Computed values

r2SCAN+rVV10 gives the (010) facet of BiLa₃Se₆ [No. 36] (outermost layer Bi, subsurface 3 Se and 3 La) an occupied surface-state energy relative to the VBM of 0.30 eV, an energy separation of unfilled surface states below the conduction-band bottom of 0.72 eV and an isotropic surface stress f (tensile positive) of -0.1 N/m.
r2SCAN meta-GGA predicts that the (101̄1) facet of hcp elemental gadolinium (outermost layer Gd, subsurface Gd) has a work function of 3.32 eV. Measurements on Gd (hcp, P63/mmc) find a work function of 3.1 eV.
r2SCAN with HSE06 band edges gives the point defect Mg_Be in BeCN₂ [No. 119] (reservoirs: phases into which the host would decompose) a formation energy E_f of the defect with charge 0 for a Fermi level at the top of the valence band of 0.67 eV.
r2SCAN meta-GGA gives the (001) facet of Ir₂LaPSn [No. 129] (outermost layer La, subsurface Ir) a work function of 2.23 eV.
r2SCAN with HSE06 band edges predicts that As on Se's site in BiCoSe [P213] (in the growth that favours it most) has a formation energy for E_F in the middle of the band gap of 0.47 eV.
r2SCAN meta-GGA gives the (101̄0) facet of Mn₂O₉Sr₃W [No. 164] (outermost layer half a layer of O, subsurface SrMnO, 2 O and SrWO) a surface energy of 1.23 J m⁻².
HSE06 hybrid DFT gives the point defect Li_Cd in Cd₄S₃Se [No. 160] (crystallographic site 3a located at 0, 0, 0.75) (remark: further charges may be stable) a trap level E_t − E_v (−/+) of 0.14 eV and a trap depth E_c − E_t (−/+) of 1.58 eV.
r2SCAN with HSE06 band edges predicts that the point defect K_Ba in BaGaNdO₄ [No. 19] (in the growth limit that most favours this defect) has a formation energy for E_F in the middle of the band gap of -0.42 eV.
HSE06 hybrid DFT predicts that the (101̄4) facet of LiTaF₆ (lithium hexafluorotantalate) [No. 148] (outermost layer half a layer of F, subsurface half a layer of F and LiTaF₂, from the bulk band edges) has an electron affinity (EA) of 3.42 eV.
r2SCAN+rVV10 with HSE06 band edges gives the point defect V_Sb in GaK₆Na₃Sb₄ [No. 194] (2a position (0, 0, 0), optimal growth conditions for forming this defect) (remark: further charges may be stable) a formation energy for E_F in the middle of the band gap of 1.99 eV.
r2SCAN+rVV10 gives Cd₄STe₃ [No. 25] an energy above the convex hull of 21 meV/atom, an E_coh per atom of 2.55 eV/atom, a density of 5.62 g/cm³ and a ΔE_f with SOC of -0.557 eV/atom.
HSE06 hybrid DFT predicts that the point defect Li_Cd in Cd₄S₂SeTe [No. 121] has a trap level E_t − E_v (−/0) of 0.09 eV and a trap depth E_c − E_t (−/0) of 1.50 eV.
r2SCAN+rVV10 gives UHf2S6 [C2/m] a N(E_F) including spin-orbit coupling of 0.29 per eV per atom.
r2SCAN with HSE06 band edges predicts that the point defect Oᵢ in zircon-type scandium orthoarsenate (remark: further charges may be stable) has a trap level E_t − E_v (2−/0) of 2.84 eV and a trap depth E_c − E_t (2−/0) of 3.16 eV.
r2SCAN+rVV10 with HSE06 band edges gives the point defect B_Si in orthorhombic silicon(IV) sulfide (in the growth limit that most favours this defect) (remark: further charges may be stable) a formation energy for E_F in the middle of the band gap of 0.71 eV.
r2SCAN with HSE06 band edges predicts that the point defect Li_Sr in monoclinic strontium monoaluminate (crystallographic site 2a located at 0.2, 0, 0.03) (remark: further charges may be stable) has an unpaired-spin count for q = 0 of 1 and an unpaired-spin count for q = -1 of 0.00.